Q: What does r2SCAN+rVV10 give for CsBeBr3 (space group Immm, No. 71)?
A: The highest vibration at Γ, without the longitudinal shift is 563 cm⁻¹, the strongest Raman line between 120 and 400 cm⁻¹ is 191 cm⁻¹, the scattering efficiency of the strongest Raman line between 120 and 400 cm⁻¹ is 78.8 10⁻⁹ per cm and steradian, the scattering efficiency of all the Raman lines between 120 and 400 cm⁻¹, longitudinal ones aside is 113.5 10⁻⁹ per cm and steradian and the share of the strongest Raman line between 120 and 400 cm⁻¹ in the spectrum's area is 40 %.